With PW91, we obtain for cubic CuIr2 (Fm-3m) (under an applied pressure of 20 GPa) a V/N of 14.4 A^3/atom.